sX-LDA run on Al2 As1 P1(100) surface in #29, 3.4 Å thin film finished: calculated band-gap energy = 2.30 eV
r2SCAN+rVV10 run on Se1 Te3 Zn4 in #107 finished: calculated band-gap energy = 1.14 eV
MS0 run on Mg3 Se4 Sn1(100) surface in #121, 12.3 Å thin film finished: calculated band-gap energy = 0.43 eV
rev-vdW-DF2 run on Co2 Sc3 Zr2, (001)-oriented film, ~15 Å thick, indexed on the ordered crystal's axes, outermost Sc replaced by Lu finished: calculated band-gap energy = 0.00 eV
HSE06 hybrid DFT run on O4 Sr2 Zr1(010) surface in #55, 15.3 Å thin film finished: calculated band-gap energy = 4.16 eV
DFT-LDA run on Cu2 Pd1 Pt1, (110)-oriented film, thickness: approx. 8 Å finished: calculated band-gap energy = 0.00 eV
DFT (PBEsol) run on Mo2 Ni1 Ru3(112̄0) surface in #187, 6.8 Å thin film finished: calculated band-gap energy = 0.00 eV
HSEsol run on Ac2 H4 S2 Sr1 in #139 finished: calculated band-gap energy = 2.06 eV
r2SCAN+SOC run on Ag1 Ge2 Hf1(100) surface in #129, 7.7 Å thin film finished: calculated band-gap energy = 0.00 eV
HSE06 hybrid DFT run on LiCdHgGaTe4 in I-4 finished: calculated band-gap energy = 1.63 eV
r2SCAN+rVV10 run on Cd1 Pb2 S3(100) surface in #44, 6.3 Å thin film finished: calculated band-gap energy = 0.00 eV
r2SCAN meta-GGA run on Ti5Pt4Pd in P4/mmm finished: calculated band-gap energy = 0.00 eV
DFT (PBEsol) run on Cu1 K2 P2 Rb3 in #166 finished: calculated band-gap energy = 0.95 eV
HISS run on C2 Nb2 V1(001) surface in #12, 22.1 Å thin film finished: calculated band-gap energy = 0.00 eV
HSE06 hybrid DFT run on Br7 Cs1 Lu1 Y1 in #38 finished: calculated band-gap energy = 4.20 eV
HSE06 hybrid DFT run on C1 Sb2 Ti4 in #139 finished: calculated band-gap energy = 0.00 eV
HSE06 hybrid DFT run on Ag8 Sc1(110) surface in #139, 6.1 Å thin film finished: calculated band-gap energy = 0.00 eV
WC run on La3Au2Si4 in C2/m, (110) surface, 7.9 Å film finished: calculated band-gap energy = 0.00 eV
HSE06 hybrid DFT run on Ba1 Fe1 P1(100) surface in #129, 9.5 Å thin film finished: calculated band-gap energy = 0.00 eV
HSE06 hybrid DFT run on Cu1 Ta1 Zn2 in #123 finished: calculated band-gap energy = 0.00 eV
r2SCAN meta-GGA run on IrB in Cmcm, (100) surface, 8.1 Å film finished: calculated band-gap energy = 0.00 eV
MS-PBEl run on B1 Br1 Cl4 La4 in #12 finished: calculated band-gap energy = 0.00 eV
DFT-LDA run on Cu2 Te3 Ti1 in #11 finished: calculated band-gap energy = 0.00 eV
HSE06 hybrid DFT run on RuAg2SOF4 in Cm finished: calculated band-gap energy = 0.80 eV
DFT-LDA run on Mo1 N6 Ti5 in #139 finished: calculated band-gap energy = 0.00 eV
LAK run on MgZnGeO4 in Cm finished: calculated band-gap energy = 2.27 eV
HSE06 hybrid DFT run on As1 Cu1 Pd6 in #139 finished: calculated band-gap energy = 0.00 eV
DFT (PBEsol) run on Ba4 Br4 Ge1(110) surface in #12, 13.5 Å thin film finished: calculated band-gap energy = 0.64 eV
HSE06 hybrid DFT run on Au3 Pd4(010) surface in #71, 3.9 Å thin film finished: calculated band-gap energy = 0.00 eV
SOGGA run on CuC₃NH₄I in #2, 2D slab, layer count 2 finished: calculated band-gap energy = 0.92 eV
HSE06 hybrid DFT run on Hf4CN in I41md, (100) surface, 3.8 Å film finished: calculated band-gap energy = 0.00 eV
DFT-LDA run on Sc2 Y3 in #15 finished: calculated band-gap energy = 0.00 eV